compound, space group, system, functional, remark, result, lab value
alpha-quartz silicon dioxide, #154, "Al_Si defect, lowest-energy structure taken separately for each charge", DD-r2SCAN, not checked against measurements, transition level above valence band (+1/0) 1.84 eV; pressure coefficient of the transition level's height above the valence band (+1/0) 19 meV/GPa; pressure coefficient of the transition level's depth below the conduction band (+1/0) 110 meV/GPa, -
Se-site I in free-standing InSe single layer, -, -, dielectric-dependent range-separated hybrid r2SCAN, depends on the cell's size; such values missed their lab check, transition level above valence band (0/-1) 2.39 eV; transition level below conduction band (0/-1) 0.79 eV; transition level relative to the vacuum level (0/-1) -4.56 eV, -
monoclinic zirconium dioxide, -, "Hᵢ defect, total magnetic moment 1 μB for q = 0 and 0 μB for q = -1, metastable configuration at q = 0", DD-r2SCAN, one charge is never the lowest (negative U), transition level above valence band (0/-1) 3.00 eV; transition level below conduction band (0/-1) 3.01 eV, -
ordered Hf₀.₅Zr₀.₅O₂, #7, "Pt_Hf defect, net magnetization 1 μB (q = +1), 0 μB (q = 0)", r2SCAN, this method missed its lab check, transition level above valence band (+1/0) 0.48 eV; transition level below conduction band (+1/0) 3.99 eV, -
4H-silicon carbide, -, "Cu_Si defect, at a hexagonal (h) Si lattice site, total spin moment 3 μB in the 0 charge state and 2 μB in the -1 charge state", DD-r2SCAN, -, transition level above valence band (0/-1) 1.40 eV; transition level below conduction band (0/-1) 2.11 eV, -
PZT 50/50, #160, Taᵢ defect, r2SCAN with HSE06 band edges, "a lower state may be missing; the guest may have taken a host atom's site; spin-orbit coupling matters here, and is left out; less sure for a partly filled d or f shell; an unsure finite-size correction; the host's gap is unsure", transition level above valence band (+5/+4) 2.44 eV; transition level below conduction band (+5/+4) 1.44 eV, -
diamond-cubic germanium, -, "Cr_Ge defect, lowest-energy structure taken separately for each charge", HSE06, a doubtful electronic state; one charge would lose its carrier to a band, transition level above valence band (-1/-2) 0.75 eV; pressure coefficient of the transition level's height above the valence band (-1/-2) 25 meV/GPa; pressure coefficient of the transition level's depth below the conduction band (-1/-2) 26 meV/GPa, "Ge (Fd-3m): defect level above the valence band 0.12 eV (for Cr, acceptor, second of two levels)"
"In-doped puckered SnSe monolayer, In on the Sn sublattice, free-standing", -, -, rev-vdW-DF2, one charge is never the lowest in HSE06 (negative U); such values missed their lab check, transition level above valence band (+1/0) 0.28 eV; transition level below conduction band (+1/0) 0.73 eV; transition level relative to the vacuum level (+1/0) -4.25 eV; transition level above valence band (0/-1) 0.30 eV; transition level below conduction band (0/-1) 0.71 eV; transition level relative to the vacuum level (0/-1) -4.23 eV, -
3C-gallium(III) phosphide, -, "Ru_Ga defect, net magnetization 1 μB (q = 0), 2 μB (q = -1)", HISS, the spin is unsure; this method missed its lab check, transition level above valence band (0/-1) 1.47 eV; transition level below conduction band (0/-1) 1.07 eV, -
rutile SnO2, P42/mnm, interstitial W, r2SCAN with HSE06 band edges, "a lower state may be missing; spin-orbit coupling matters here, and is left out; less sure for a partly filled d or f shell; an unsure finite-size correction; the host's gap may be too narrow", transition level above valence band (+4/+3) 2.06 eV; transition level below conduction band (+4/+3) 0.79 eV, -
zircon-type hafnium orthosilicate, -, "V_O-Hᵢ associate, lowest-energy structure taken separately for each charge", HSE06, not checked against measurements, transition level above valence band (-1/-2) 6.02 eV; pressure coefficient of the transition level's height above the valence band (-1/-2) 23 meV/GPa; pressure coefficient of the transition level's depth below the conduction band (-1/-2) 2 meV/GPa, -
rutile (titania), -, Cr_Ti defect, DD-RSH-CAM, less sure for a partly filled d or f shell; this method missed its lab check, transition level above valence band (+1/0) 0.37 eV; transition level below conduction band (+1/0) 3.70 eV; transition level above valence band (0/-1) 0.73 eV; transition level below conduction band (0/-1) 3.35 eV; transition level above valence band (-1/-2) 3.36 eV; transition level below conduction band (-1/-2) 0.71 eV, -
N on an outer site of S in free-standing monolayer TiS3, -, -, HSE06, such values missed their lab check, transition level above valence band (0/-1) 0.53 eV; transition level below conduction band (0/-1) 0.56 eV; transition level relative to the vacuum level (0/-1) -5.24 eV, -
α-germanium monotelluride, -, N_Te defect, HSE06 + a hydrogenic model with r2SCAN's band mass, "spin-orbit coupling matters here, and is left out; this method missed its lab check", transition level above valence band (0/-1) 0.00 eV; transition level below conduction band (0/-1) 0.72 eV, -
2H-molybdenum disulphide, -, Ni_Mo defect, G0W0@r2SCAN + r2SCAN+rVV10 relaxation energies, less sure for a partly filled d or f shell; a charge may not be stable; a lower state may be missing; not converged with the cell's size; not checked against measurements, transition level above valence band (-1/-2) 1.28 eV, -
cubic perovskite STO, -, Taᵢ defect, r2SCAN with HSE06 band edges + a polaron self-interaction correction, "a lower state may be missing; spin-orbit coupling matters here, and is left out; less sure for a partly filled d or f shell; an unsure finite-size correction; the host's gap is unsure", transition level above valence band (+5/+4) 3.16 eV; transition level below conduction band (+5/+4) 0.17 eV, -
alpha-aluminum oxide, -, "Hg_Al defect, lowest-energy structure taken separately for each charge", DD-r2SCAN, not checked against measurements, transition level above valence band (0/-1) 2.73 eV; pressure coefficient of the transition level's height above the valence band (0/-1) 10 meV/GPa; pressure coefficient of the transition level's depth below the conduction band (0/-1) 40 meV/GPa, -
monoclinic hafnia, -, "Auᵢ defect, net magnetization 0 μB (q = +1), 1 μB (q = 0)", HSE06, one charge is never the lowest (negative U), transition level above valence band (+1/0) 4.10 eV; transition level below conduction band (+1/0) 1.62 eV, -
beta-silicon nitride, -, Pt_Si defect, G0W0@r2SCAN + r2SCAN relaxation energies, "spin-orbit coupling matters here, and is left out; less sure for a partly filled d or f shell; a charge may not be stable; the carriers may be the host's own; the host's gap may be too narrow; not converged with the cell's size; not checked against measurements", transition level above valence band (+2/+1) 0.18 eV, -
2H-WS2, P63/mmc, Cl on S's site, DD-RSH-CAM, a charge may not be stable; this method missed its lab check, transition level above valence band (0/-1) 1.57 eV; transition level below conduction band (0/-1) 0.05 eV, -
ceria (CeO2), Fm-3m, Mg on Ce's site, r2SCAN with HSE06 band edges, r2SCAN misplaces the host's 4f levels; the host's gap may be too narrow; the carriers probably lie mostly on the host's atoms, transition level above valence band (+1/0) 1.19 eV; transition level below conduction band (+1/0) 2.44 eV; transition level above valence band (0/-2) 1.46 eV; transition level below conduction band (0/-2) 2.17 eV, -
substitutional Ag on the Pd site in a freestanding pentagonal PdSe₂ monolayer, -, -, r2SCAN+rVV10, such values missed their lab check, transition level above valence band (+1/0) 0.16 eV; transition level below conduction band (+1/0) 1.45 eV; transition level relative to the vacuum level (+1/0) -5.46 eV; transition level above valence band (0/-1) 1.48 eV; transition level below conduction band (0/-1) 0.13 eV; transition level relative to the vacuum level (0/-1) -4.14 eV, -
IGZO, #10, "Al_Ga-Oᵢ associate, cation-ordered supercell, global-minimum configuration found per charge state", r2SCAN, one charge would lose its carrier to a band; not checked against measurements, transition level above valence band (+1/0) -0.12 eV; pressure coefficient of the transition level's height above the valence band (+1/0) -21 meV/GPa; pressure coefficient of the transition level's depth below the conduction band (+1/0) 40 meV/GPa, -
zinc-blende Ge₀.₅Si₀.₅, #216, Ba_Si defect, DD-RSH-CAM, a charge may not be stable; not converged with the cell's size, transition level above valence band (-1/-2) 0.88 eV; transition level below conduction band (-1/-2) 0.13 eV, -
1T-hafnium disulphide, #164, Naᵢ defect, HSE06 + a hydrogenic model with r2SCAN's band mass, a lower state may be missing; this method missed its lab check, transition level above valence band (+1/0) 1.81 eV; transition level below conduction band (+1/0) 0.02 eV, -
2H-tungsten diselenide, -, Bi_W defect, DD-RSH-CAM, "spin-orbit coupling matters here, and is left out; a charge may not be stable; a lower state may be missing; this method missed its lab check", transition level above valence band (-1/-2) 1.24 eV; transition level below conduction band (-1/-2) 0.27 eV, -
isolated palladium adatom on an unsupported 2H-MoSe₂ monolayer, -, -, rev-vdW-DF2, such values missed their lab check, transition level above valence band (0/-1) 2.04 eV; transition level below conduction band (0/-1) -0.55 eV; transition level relative to the vacuum level (0/-1) -3.49 eV, -
in-plane S divacancy in free-standing puckered monolayer GeS, -, -, rev-vdW-DF2, the same atoms are lower as another defect; such values missed their lab check, transition level above valence band (+1/0) 0.30 eV; transition level below conduction band (+1/0) 1.35 eV; transition level relative to the vacuum level (+1/0) -4.85 eV; transition level above valence band (0/-1) 1.51 eV; transition level below conduction band (0/-1) 0.14 eV; transition level relative to the vacuum level (0/-1) -3.64 eV, -
diamond (carbon), -, Y_C defect, r2SCAN with HSE06 band edges, not converged with the cell's size; less sure for a partly filled d or f shell; the host's gap may be too narrow; this method missed its lab check, transition level above valence band (+1/0) 1.16 eV; transition level below conduction band (+1/0) 4.13 eV; transition level above valence band (0/-1) 2.48 eV; transition level below conduction band (0/-1) 2.81 eV, -
"Sn-doped puckered SnS monolayer, Sn on the S sublattice, free-standing", -, -, rev-vdW-DF2, an unsure charge correction; such values missed their lab check, transition level above valence band (-1/-2) 1.49 eV; transition level below conduction band (-1/-2) 0.01 eV; transition level relative to the vacuum level (-1/-2) -3.30 eV, -
vanadium-for-zirconium substitution in an isolated 1T-phase ZrSe₂ monolayer, -, -, HSE06, such values missed their lab check, transition level above valence band (-1/-2) 1.25 eV; transition level below conduction band (-1/-2) -0.04 eV; transition level relative to the vacuum level (-1/-2) -4.93 eV, -
MgO, Fm-3m, B on O's site, DD-RSH-CAM, the host's gap may be too wide, transition level above valence band (-1/-2) 7.22 eV; transition level below conduction band (-1/-2) 1.31 eV; transition level above valence band (-2/-3) 8.07 eV; transition level below conduction band (-2/-3) 0.45 eV, -